Computed values

ordered Sr0.5Ca0.5NbO3 in I-42m, no. 121 by PBEsol+DMFT -> calculated bandgap 0.00 eV